Calculated properties

Ti_Si defect near the polar-face SiO₂/4H-SiC interface, 1.3 Å into the 4H-SiC from interface 2, the C face, (000-1), of 4H-SiC against SiO2, at a site bonded to 4 C / HSE06 (remark: one site in one model) / net spin moment (charge state +2): 0.00 μB / length of the Ti atom's shortest bond, to C (charge state +2): 1.983 Å / intrinsic atomic orbital (IAO) charge of the Ti atom (charge state +2): 1.25 e